First-principles data

Calculations on TiN2 (space group I4/mmm) with r²SCAN yield a highest vibration at Γ, without the longitudinal shift of 2125 cm⁻¹, a lowest optical vibration of 169 cm⁻¹ and a root-mean-square frequency of the vibrations of 611 cm⁻¹.

With r²SCAN, we obtain for Ga2ZnGeN4 (space group P-42m) an electronic permittivity by r2SCAN of 5.62.

Calculations on BiGaO3 (space group R3c) with r²SCAN yield a hydrostatic piezoelectric coefficient of 27.6 pC/N, a least principal strain coefficient in a field along the polar axis of 5.5 pC/N, a largest piezoelectric shear coefficient of 373.3 pC/N and a largest coupling of a shear thickness vibration of 74.4 %.

Calculations on SnCoFe6 (space group R-3m) with r²SCAN yield a density of 8.39 g/cm³, a cohesive energy of 4.49 eV/atom and a states at Fermi level of 0.517 per eV per atom.